Simulation summary

HISS gives Ba₃CuIn (space group C2/m) an electronic density of states near the Fermi level (within about 0.4 eV) of 0.822 states/eV per atom.
r2SCAN meta-GGA predicts that La₂Ni₃Pd₄ (space group Fmmm) has an electronic density of states near the Fermi level (within about 0.4 eV) of 0.837 states/eV per atom.
HSE06 hybrid DFT gives ZrRuCoGa (space group F-43m) an electronic density of states near the Fermi level (within about 0.4 eV) of 0.058 states/eV per atom.
r2SCAN meta-GGA predicts that neutral antisite aluminum on the germanium sublattice in ScAlGe (space group P4/nmm) (supercell of 24 atoms) has an electronic density of states near the Fermi level (within about 0.4 eV) of 0.468 states/eV per atom.
r2SCAN meta-GGA gives Mn substituting for Ti (8-fold site) in Ti5Ge3O (space group P63/mcm) (1 in 20) an electronic density of states near the Fermi level (within about 0.4 eV) of 0.565 states/eV per atom.
SG4 predicts that Ti₃Rh₆Sn₂Ge (space group Immm) has an electronic density of states near the Fermi level (within about 0.4 eV) of 0.526 states/eV per atom and a mixing energy relative to TiRh₂Sn and TiRh₂Ge in the I4/mmm structure of 0.063 meV atom⁻¹.
optB88-vdW gives a neutral C interstitial in SrAl (space group Cmcm) (32-atom cell) an electronic density of states near the Fermi level (within about 0.4 eV) of 0.671 states/eV per atom.
HSE06 hybrid DFT gives cadmium on the silver site in Au₃Ag₂Bi₃ (space group P6₃/mcm) (substitution level 1/8) an electronic density of states near the Fermi level (within about 0.4 eV) of 0.324 states/eV per atom.
HSE06 hybrid DFT gives Nb2C (space group P-3m1) an electronic density of states near the Fermi level (within about 0.4 eV) of 0.275 states/eV per atom.
r2SCAN meta-GGA gives ZrMoCN (space group P3) an electronic density of states near the Fermi level (within about 0.4 eV) of 0.441 states/eV per atom.
r2SCAN meta-GGA gives aluminum on the platinum site (8-fold site) in Pt₂AuZn₇ (space group P3m1) (substitution level 1/6) (remark: doubtful) an electronic density of states near the Fermi level (within about 0.4 eV) of 0.276 states/eV per atom.
DFT-LDA predicts that indium on the germanium site (site 1 of 3) in Ca₂Pt₃AuGe₄ (space group C222) (substitution level 1/12) has an electronic density of states near the Fermi level (within about 0.4 eV) of 0.440 states/eV per atom.
DFT (PBEsol) predicts that cadmium on the copper site in LuCu₂O₄ (space group I4₁/a) (substitution level 1/8) has an electronic density of states near the Fermi level (within about 0.4 eV) of 0.344 states/eV per atom, a spin polarisation in the vicinity of the Fermi level of 21.62 %, a net spin magnetic moment per cell of 2.553 μB and a highest spin magnetic moment among all atomic sites of 0.344 μB.
HSE06 hybrid DFT gives hafnium on the aluminum site in B2 cobalt monoaluminide (space group Pm-3m) (6.25% Hf-doped) an electronic density of states near the Fermi level (within about 0.4 eV) of 0.342 states/eV per atom.
SOGGA gives the neutral cobalt vacancy (next to 8 Fe) in FeCo₂ (space group P4/mmm) (supercell of 24 atoms) an electronic density of states near the Fermi level (within about 0.4 eV) of 1.081 states/eV per atom, a spin polarisation in the vicinity of the Fermi level of -71.12 %, a net spin magnetic moment per cell of 48.08 μB and a highest spin magnetic moment among all atomic sites of 2.762 μB.
r2SCAN+rVV10 gives a neutral Ti vacancy in Zr4TiNbN6 (space group P3m1) (48-atom cell) an electronic density of states near the Fermi level (within about 0.4 eV) of 0.321 states/eV per atom.
GAM gives gold on the platinum site in Nb₂PtSi₂ (space group C2/m) (substitution level 1/6) an electronic density of states near the Fermi level (within about 0.4 eV) of 0.436 states/eV per atom.
HSE12s gives Pb substituting for Si in SrAuSi (space group P-6m2) (1 in 8) an electronic density of states near the Fermi level (within about 0.4 eV) of 0.457 states/eV per atom.
HSE06 hybrid DFT predicts that platinum on the gold site in CoAuSn₆ (space group R-3) (substitution level 1/4) has an electronic density of states near the Fermi level (within about 0.4 eV) of 0.397 states/eV per atom.
DFT (PBEsol) gives a neutral Ti vacancy (next to 4 Al and 8 Ti) in Ti4CuAl (space group P4/mmm) (24-atom cell) an electronic density of states near the Fermi level (within about 0.4 eV) of 0.997 states/eV per atom.
DFT (PBEsol) gives Ta₄Nb₃VC₈ (space group P2/m) an electronic density of states near the Fermi level (within about 0.4 eV) of 0.366 states/eV per atom.
DFT (PBEsol) gives Na substituting for Ta in TaCr2 (space group Fd-3m) (1 in 8) an electronic density of states near the Fermi level (within about 0.4 eV) of 0.808 states/eV per atom.
BEEF-vdW gives silver on the iridium site in BaIrNiSi₂ (space group I-4m2) (substitution level 1/5) an electronic density of states near the Fermi level (within about 0.4 eV) of 0.551 states/eV per atom.
DFT (PBEsol) predicts that the neutral yttrium vacancy (6-fold site) in Y₄TeSe₂ (space group R-3m) (supercell of 28 atoms) has an electronic density of states near the Fermi level (within about 0.4 eV) of 0.651 states/eV per atom.
r2SCAN meta-GGA gives Zr₂Nb₉ (space group C2/m) an electronic density of states near the Fermi level (within about 0.4 eV) of 1.285 states/eV per atom.
BEEF-vdW gives V substituting for Ta in TaB (space group Cmcm) (1 in 14) an electronic density of states near the Fermi level (within about 0.4 eV) of 0.228 states/eV per atom.
DFT (PBEsol) gives gallium on the zinc site in Ir₃Zn₂ (space group R-3m) (substitution level 1/14) an electronic density of states near the Fermi level (within about 0.4 eV) of 0.673 states/eV per atom.
DFT (PBEsol) gives neutral antisite phosphorus on the arsenic sublattice in HfZrAsP (space group P-3m1) (supercell of 32 atoms) an electronic density of states near the Fermi level (within about 0.4 eV) of 0.262 states/eV per atom.
r2SCAN+SOC predicts that Mg₂PdAu₄Zn (space group P4/mmm) has an electronic density of states near the Fermi level (within about 0.4 eV) of 0.291 states/eV per atom.
GFN1-xTB (tight binding) predicts that TiMo₃S₇Se (space group Pm) (remark: doubtful: it relaxed to a cell whose proportions differ from the given one's by over 8%) has an electronic density of states near the Fermi level (within about 0.4 eV) of 0.459 states/eV per atom.
r2SCAN meta-GGA gives K substituting for La in LaYIn6 (space group P4/mmm) (1 in 4) an electronic density of states near the Fermi level (within about 0.4 eV) of 0.449 states/eV per atom.
GAM predicts that Hf₄GaC₂Se (space group P-6m2) has an electronic density of states near the Fermi level (within about 0.4 eV) of 0.242 states/eV per atom.